With r2SCAN ΔSCF on HSE06 geometries, we obtain for an O atom (bonded to 3 Al at 1.81 to 1.88 Å; 0.6 Å into the amorphous Al2O3 from the interface) in a stack of a-Al$_{2}$O$_{3}$/a-InGaZnO$_{4}$ stack (remark: atoms' shifts narrowly missed their lab check; one small model of the interface) an E$_{B}$ − ⟨E$_{B}$⟩ for O 1s (average taken inside the amorphous Al$_{2}$O$_{3}$) of -0.27 eV. Calculations on an O atom (bonded to 1 Si at 1.61 Å and 1 Hf at 2.01 Å with an angle of 141°; 0.1 Å into the amorphous SiO2 from the SiO2/HfO2 interface nearest the channel's lower face) in a stack of HfO2/SiO2 on Si0.5Ge0.5(001) strained to Si with PBEsol ΔSCF on HSE06 geometries (remark: atoms' shifts narrowly missed their lab check; one small model of the interface; the alloy is an ordered stand-in) yield an O 1s core-level shift (CLS) from the average BE inside the amorphous SiO$_{2}$ covering the channel's upper face of -1.36 eV, an initial-state component of the O 1s binding-energy shift, referenced to the average peak position inside the a-SiO$_{2}$ on the channel's top surface of -0.70 eV and a core-hole screening component of the oxygen 1s XPS shift from the mean peak position inside the amorphous SiO$_{2}$ covering the channel's top face of -0.66 eV. Calculations on an O atom (bonded to O, and to In of the surface) of intact adsorbed O2 on pristine InP (110) facet (surface coverage 0.68 nm⁻²) with PBEsol ΔSCF on r2SCAN+rVV10 geometries (remark: not checked against measurements; a bond of the surface opens; less sure, as electrons probably drifted into a level that the hole pulls down) yield an E$_{B}$(O 1s) − E$_{B}$(O 1s of O bonded to 2 H in gas-phase H$_{2}$O) of -4.03 eV. Calculations on Be$_\text{Hf}$ in monoclinic hafnia [P2$_{1}$/c, No. 14] (charge 0, atom: O with 1 O at 1.49 Å and 1 Hf at 2.13 Å, 1.9 Å from the defect) with HSE06 ΔSCF on r2SCAN geometries (remark: such values missed their lab check; metastable, as the same atoms form a lower defect) yield an O 1s XPS chemical shift vs. the equivalent site in the defect-free crystal of 1.63 eV and a ΔE$_{B}$(O 1s) relative to the perfect-crystal O site average of 1.37 eV. With r2SCAN ΔSCF on HSE06+D3(BJ) geometries, we obtain for an O atom (bonded to 3 Hf at 2.07 to 2.23 Å; 0.0 Å from the defect's centre; 1.6 Å into the amorphous HfO2 from the interface) at an O dangling bond (backed by three Hf) (charge -1; 1.6 Å into the amorphous HfO2 from the interface) in a stack of a-HfO$_{2}$-coated WS$_{2}$ monolayer (remark: atoms' shifts narrowly missed their lab check; one small model of the interface) an E$_{B}$(O 1s, with defect) − E$_{B}$(O 1s, same atom without defect) of -2.44 eV. Calculations on an O atom (bonded to N and Si of the surface) of adsorbed atomic O on amorphous Si$_{2}$N$_{2}$O terminated with 1.7 NH$_{2}$, 3.4 OH and 3.4 NH per nm² (surface coverage 0.85 nm⁻²) with HSE06 ΔSCF on r2SCAN+rVV10 geometries (remark: not checked against measurements; one small patch, and a learned potential made the glass; the surface is metastable, as it has a lower form; a bond of the surface opens) yield an E$_{B}$(O 1s) − E$_{B}$(O 1s of O bonded to 2 H in gas-phase H$_{2}$O) of -2.76 eV. With r2SCAN ΔSCF, we obtain for an O atom (of a hydroxyl; neighbours Ga at 1.87 Å (which has 4 O), In at 2.24 Å (6 O), Zn at 2.49 Å (4 O); H at 0.973 Å; 0.97 Å from the defect) at interstitial H (charge +1; as a hydroxyl; nearest metals Ga at 2.3 Å, Ga at 2.6 Å, In at 2.7 Å, Zn at 3.0 Å and Ga at 3.2 Å) in amorphous In-Ga-Zn-O (In:Ga:Zn = 1:4:1) (remark: a learned potential made the glass; without the cell's charged background, about 0.2 eV higher per unit of positive charge) an oxygen 1s core-level binding energy minus its mean value in the film without defects of 2.15 eV. With PBEsol ΔSCF on r2SCAN+rVV10 geometries, we obtain for an O atom (in H2O; bonded to 2 H, and to Al of the surface) of reacted H2O2 (split into H2O (on Al) and O (on Al)) on adsorbate-free Al (111) facet (surface coverage 0.91 nm⁻²) (remark: not checked against measurements; other products may be lower) an O 1s CLS (ref. O bonded to H and O in gaseous H$_{2}$O$_{2}$, work function of the adsorbate-free surface added) of -2.32 eV. With HSE06 ΔSCF on r2SCAN geometries, we obtain for an O atom (neighbours Ga at 1.92 Å (which has 5 O), Ga at 1.94 Å (3 O), Zn at 2.02 Å (4 O), Zn at 2.08 Å (5 O); 2.94 Å from the defect) at an O vacancy holding two H (charge 0; as two H on metals; the missing O was bonded to 2 Ga and 2 Zn; nearest metals Ga at 2.2 Å, Ga at 2.4 Å, Zn at 2.5 Å, Zn at 2.6 Å and Ga at 3.6 Å) in amorphous oxide of Ga and Zn in the atomic ratio 2:1 (remark: not checked against measurements; a learned potential made the glass) an oxygen 1s core-level binding energy minus its mean value in the film without defects of -0.07 eV. With HSE06 ΔSCF on r2SCAN geometries, we obtain for an O atom (of a hydroxyl; neighbours Zn at 1.97 Å (which has 4 O), In at 2.17 Å (6 O), In at 2.60 Å (6 O); H at 0.975 Å; 0.98 Å from the defect) at interstitial H (charge -1; as a hydroxyl; nearest metals Zn at 2.4 Å, In at 2.6 Å, Ga at 2.6 Å, In at 2.7 Å and In at 2.9 Å) in amorphous In-Ga-Zn-O (In:Ga:Zn = 3:1:1) (remark: a learned potential made the glass; metals trap two of the electrons, and in HSE06 such forms are almost never as stable as charge +1; includes a lasting rearrangement of the glass; without the cell's charged background, about 0.2 eV higher per unit of positive charge) an oxygen 1s core-level binding energy minus its mean value in the film without defects of 1.22 eV. With r2SCAN ΔSCF, we obtain for an O atom (neighbours Ga at 1.83 Å (which has 4 O), In at 2.09 Å (5 O), In at 2.18 Å (6 O); 2.47 Å from the defect) at an O vacancy with one H 2.6 Å away (charge -1; as H on metal; the missing O was bonded to 3 In; the metals nearest to the vacant site are In at 1.7 Å, In at 1.8 Å, In at 2.3 Å, In at 3.1 Å and Ga at 3.4 Å) in amorphous In-Ga-Zn-O (In:Ga:Zn = 2:1:1) (remark: not checked against measurements; a learned potential made the glass; it may ionize in a larger cell; metals trap two of the electrons, and in HSE06 such forms are almost never as stable as charge +1; without the cell's charged background, about 0.2 eV higher per unit of positive charge) an oxygen 1s core-level binding energy minus its mean value in the film without defects of -0.48 eV. With HSE06 ΔSCF, we obtain for an O atom (bonded to 1 H at 0.99 Å and 2 Hf at 2.19 Å; bonded to the added H; 6.0 Å into the amorphous HfO2 from the other interface) at interstitial H (charge +1; 5.8 Å into the amorphous HfO2 from the interface) in a stack of a-HfO$_{2}$/a-SiO$_{2}$ stack (remark: atoms' shifts narrowly missed their lab check; one small model of the interface) an E$_{B}$(O 1s, with defect) − E$_{B}$(O 1s, same atom without defect) of 1.32 eV. With LAK ΔSCF on r2SCAN geometries, we obtain for an O atom (neighbours In at 2.12 Å (which has 6 O), In at 2.19 Å (5 O), In at 2.27 Å (6 O)) in amorphous oxide of In and Zn in the atomic ratio 5:1 (undefected host, quenched structure no. 4) (remark: not checked against measurements; a learned potential made the glass) an oxygen 1s core-level binding energy minus its mean value in the film without defects of -0.77 eV. Calculations on an O atom (bonded to 1 Si at 1.65 Å, 1 Hf at 2.14 Å and 1 Zr at 2.25 Å; 2.8 Å from the defect's centre; 0.8 Å into the amorphous SiO2 from the SiO2/Hf0.5Zr0.5O2 interface nearest the channel's lower face) at an O vacancy (charge 0; 0.1 Å into the amorphous SiO2 from the SiO2/Hf0.5Zr0.5O2 interface nearest the channel's lower face) in a stack of Hf0.5Zr0.5O2/SiO2 on Si(001) with r2SCAN ΔSCF on HSE06 geometries (remark: atoms' shifts narrowly missed their lab check; one small model of the interface) yield an E$_{B}$(O 1s, with defect) − E$_{B}$(O 1s, same atom without defect) of 0.02 eV. With LAK ΔSCF on r2SCAN geometries, we obtain for an O atom (neighbours Zn at 1.92 Å (which has 4 O), Zn at 1.98 Å (4 O), Zn at 2.04 Å (4 O), Zn at 2.14 Å (4 O); 2.38 Å from the defect) at an O vacancy holding two H (charge 0; as two H on metals; the missing O was bonded to 4 Zn; nearest metals Zn at 1.7 Å, Zn at 2.0 Å, Zn at 2.5 Å, Zn at 3.1 Å and Zn at 3.4 Å) in amorphous oxide of In and Zn in the atomic ratio 1:3 (remark: not checked against measurements; a learned potential made the glass; includes a lasting rearrangement of the glass) an oxygen 1s core-level binding energy minus its mean value in the film without defects of -0.35 eV. With HSE06 ΔSCF, we obtain for an O atom (bonded to 1 P at 1.69 Å, 1 Ge at 1.93 Å and 1 Hf at 2.30 Å; bonded to the added P; 0.1 Å into the amorphous HfO2 from the interface) at a Ge dangling bond (backed by two Ge and one O) with P in place of the Ge (charge 0; 0.3 Å into the Ge from the interface) in a stack of HfO$_{2}$ on (001) germanium (remark: atoms' shifts narrowly missed their lab check; one small model of the interface; includes a wider rearrangement of the stack) an E$_{B}$(O 1s, with defect) − E$_{B}$(O 1s, same atom without defect) of 0.58 eV. Calculations on an O atom (bonded to 1 H at 1.00 Å, 1 C at 1.52 Å and 1 Si at 1.84 Å; bonded to the added H; 1.1 Å into the amorphous SiO2 from the interface) at interstitial H (charge +1; 1.3 Å into the amorphous SiO2 from the interface) in a stack of SiO$_{2}$ on (1-100)-oriented SiC (4H polytype) with HSE06 ΔSCF (remark: atoms' shifts narrowly missed their lab check; one small model of the interface) yield an E$_{B}$(O 1s, with defect) − E$_{B}$(O 1s, same atom without defect) of 3.32 eV. With LAK ΔSCF on r2SCAN geometries, we obtain for an O atom (neighbours Zn at 1.91 Å (which has 4 O), Zn at 1.94 Å (4 O), Zn at 2.00 Å (4 O), Zn at 2.01 Å (3 O); 2.55 Å from the defect) at interstitial H (charge -1; as H on metal; nearest metals Zn at 1.7 Å, Zn at 1.8 Å, Zn at 2.2 Å, Zn at 2.7 Å and Zn at 2.7 Å) in amorphous oxide of In and Zn in the atomic ratio 1:5 (remark: not checked against measurements; a learned potential made the glass; usually not the lowest form at this charge; without the cell's charged background, about 0.2 eV higher per unit of positive charge) an oxygen 1s core-level binding energy minus its mean value in the film without defects of 0.10 eV. Calculations on F on O's site next to Sb on Ge's site in rutile GeO2 [P42/mnm] (charge 0, atom: O with 2 Ge at 1.82 to 1.86 Å and 1 Sb at 2.05 Å, 2.1 Å from the defect) with PBEsol ΔSCF on r2SCAN geometries (remark: such values missed their lab check) yield an O 1s XPS chemical shift relative to the defect-free host of -0.57 eV. Calculations on an O atom (neighbours In at 2.14 Å (which has 5 O), In at 2.19 Å (5 O), In at 2.31 Å (4 O), In at 2.54 Å (6 O); 2.1 Å from the defect) at an O vacancy (charge 0; the missing O was bonded to 3 In; nearest metals In at 1.9 Å, In at 2.0 Å, In at 2.5 Å, Zn at 3.0 Å and Zn at 3.1 Å) in amorphous oxide of In and Zn in the atomic ratio 2:1 with r2SCAN ΔSCF (remark: not checked against measurements; a learned potential made the glass) yield an oxygen 1s core-level binding energy minus its mean value in the film without defects of 0.08 eV. With r2SCAN ΔSCF, we obtain for an O atom (neighbours Ga at 1.84 Å (which has 5 O), Ga at 1.96 Å (5 O), Ga at 1.98 Å (5 O), Ga at 2.21 Å (5 O)) in amorphous In-Ga oxide (In:Ga = 1:5) (defect-free, quenched sample 8) (remark: not checked against measurements; a learned potential made the glass) an oxygen 1s core-level binding energy minus its mean value in the film without defects of -0.05 eV. With HSE06 ΔSCF on r2SCAN geometries, we obtain for an O atom (of a hydroxyl; neighbours Ga at 1.93 Å (which has 5 O), In at 2.23 Å (6 O); H at 0.987 Å; 0.99 Å from the defect) at interstitial H (charge +1; as a hydroxyl; nearest metals Ga at 2.4 Å, In at 2.6 Å, Ga at 2.7 Å, Ga at 3.1 Å and Ga at 3.2 Å) in amorphous In-Ga-Zn-O (In:Ga:Zn = 3:2:1) (remark: a learned potential made the glass; includes a lasting rearrangement of the glass; without the cell's charged background, about 0.2 eV higher per unit of positive charge) an oxygen 1s core-level binding energy minus its mean value in the film without defects of 1.34 eV. Calculations on an O atom (in C2H6GaO; bonded to H and Ga; accepting an H bond from O) of the adsorbed product of the step O-GaEt2* + H2O → O-GaEt(OH)* + C2H6 (earlier: GaEt3 binds at O-H and loses Et as C2H6) on hydroxylated bixbyite In2O3(111), with 3.4 bridging OH per nm² (coverage 0.56 per nm²) with r2SCAN ΔSCF on r2SCAN+rVV10 geometries (remark: not checked against measurements; the product may have lower forms) yield an E$_{B}$(O 1s) − E$_{B}$(O 1s of O bonded to 2 H in gas-phase H$_{2}$O) of -3.87 eV, an initial-state O 1s chemical shift referenced to O bonded to 2 H atoms in the free H$_{2}$O molecule of -1.00 eV and a screening term in ΔE$_{B}$(O 1s) relative to O bound to 2 H in H$_{2}$O(g) of -2.87 eV. Calculations on a nearest-neighbor F$_\text{O}$–V$_\text{O}$ pair in cubic scandia [Ia-3, No. 206] (charge +1, atom: O with 4 Sc at 2.10 to 2.18 Å and 1 F at 2.71 Å, 2.6 Å from the defect) with r2SCAN ΔSCF (remark: such values missed their lab check) yield an O 1s XPS chemical shift relative to the defect-free host of 0.34 eV, an initial-state contribution to the O 1s core-level shift relative to the perfect crystal of 0.42 eV and a screening contribution to the O 1s binding-energy shift with respect to the pristine crystal of -0.08 eV. Calculations on an O atom (bonded to C; one of 4 alike) of intact adsorbed Mo(CO)6 on bare anatase TiO2(101) (coverage 0.86 per nm²) with PBEsol ΔSCF on r2SCAN+rVV10 geometries (remark: not checked against measurements) yield a core-level O 1s binding-energy shift relative to O bonded to C in gaseous hexacarbonylmolybdenum of -0.37 eV. Calculations on an O atom (bonded to 1 H at 0.97 Å and 2 In at 2.10 to 2.22 Å; bonded to the added H; 3.0 Å into the amorphous In2O3 from the interface) at Al on In's site with added H (charge +1; 3.5 Å into the amorphous In2O3 from the interface) in a stack of a-HfO$_{2}$/a-In$_{2}$O$_{3}$ stack with HSE06 ΔSCF (remark: atoms' shifts narrowly missed their lab check; one small model of the interface; includes a wider rearrangement of the stack) yield an E$_{B}$(O 1s, with defect) − E$_{B}$(O 1s, same atom without defect) of 2.09 eV. Calculations on an O atom (neighbours Ga at 1.86 Å (which has 4 O), Ga at 1.93 Å (4 O), Ga at 1.97 Å (4 O); 1.86 Å from the defect) at an O vacancy (charge +2; the missing O was bonded to 2 Ga and 1 Zn; nearest metals Ga at 2.0 Å, Ga at 2.4 Å, Zn at 2.7 Å, Ga at 3.5 Å and Ga at 3.7 Å) in amorphous Ga-Zn oxide (Ga:Zn = 1:1) with LAK ΔSCF on r2SCAN geometries (remark: not checked against measurements; a learned potential made the glass; without the cell's charged background, about 0.2 eV higher per unit of positive charge) yield an oxygen 1s core-level binding energy minus its mean value in the film without defects of 0.91 eV. Calculations on an O atom (bonded to 2 Ga at 1.81 to 1.86 Å and 1 Zn at 1.96 Å; 4.5 Å from the defect's centre; 2.3 Å into the amorphous In3GaZn2O8 from the interface) at an O vacancy with added NH (charge 0; 1.1 Å into the amorphous In3GaZn2O8 from the interface) in a stack of a-Al$_{2}$O$_{3}$/a-In$_{3}$GaZn$_{2}$O$_{8}$ stack with HSE06 ΔSCF (remark: atoms' shifts narrowly missed their lab check; one small model of the interface) yield a ΔE$_{B}$(O 1s) referenced to the average line position inside the a-In$_{3}$GaZn$_{2}$O$_{8}$ layer without the defect of 0.36 eV. Calculations on an O atom (of a hydroxyl; neighbours Ga at 2.03 Å (which has 4 O), Ga at 2.10 Å (5 O), Zn at 2.36 Å (5 O); H at 0.981 Å; 0.98 Å from the defect) at interstitial H (charge +1; as a hydroxyl; nearest metals Ga at 2.4 Å, Ga at 2.4 Å, Ga at 2.5 Å, Ga at 2.9 Å and Zn at 3.1 Å) in amorphous oxide of Ga and Zn in the atomic ratio 5:1 with LAK ΔSCF on r2SCAN geometries (remark: a learned potential made the glass; without the cell's charged background, about 0.2 eV higher per unit of positive charge) yield an oxygen 1s core-level binding energy minus its mean value in the film without defects of 1.46 eV. With r2SCAN ΔSCF on r2SCAN+rVV10 geometries, we obtain for an O atom (bonded to C, and to Zn of the surface; accepting an H bond from O) of intact adsorbed HCOOH on hydroxylated (0001) slab of wurtzite ZnO (bridging OH: 5.6 nm⁻²) (surface coverage 0.92 nm⁻²) (remark: not checked against measurements; the slab has an unscreened polarization field; at best metastable, as a reacted form is lower; a bond of the surface opens) an E$_{B}$(O 1s) − E$_{B}$(O 1s, O bonded to C in HCOOH gas) of -4.48 eV, an initial-state term of ΔE$_{B}$(O 1s) relative to O attached to C in HCOOH gas of -2.37 eV and an electronic relaxation part of the oxygen 1s XPS shift, referenced to O attached to C in HCOOH vapour of -2.11 eV. With r2SCAN ΔSCF, we obtain for an O atom (of a hydroxyl; neighbours In at 2.21 Å (which has 6 O), In at 2.27 Å (5 O), In at 2.33 Å (5 O); H at 0.973 Å; 0.97 Å from the defect) at interstitial H (charge -1; as a hydroxyl; nearest metals In at 2.6 Å, In at 2.6 Å, In at 2.8 Å, In at 2.9 Å and In at 3.3 Å) in amorphous oxide of In and Ga in the atomic ratio 2:1 (remark: a learned potential made the glass; metals trap two of the electrons, and in HSE06 such forms are almost never as stable as charge +1; without the cell's charged background, about 0.2 eV higher per unit of positive charge) an oxygen 1s core-level binding energy minus its mean value in the film without defects of 1.48 eV. With HSE06 ΔSCF on r2SCAN geometries, we obtain for an O atom (neighbours Ga at 1.80 Å (which has 4 O), Ga at 1.91 Å (5 O), In at 2.08 Å (5 O)) in amorphous In-Ga-Zn oxide (In:Ga:Zn = 4:1:1) (defect-free, quenched sample 6) (remark: not checked against measurements; a learned potential made the glass) an oxygen 1s core-level binding energy minus its mean value in the film without defects of 0.48 eV.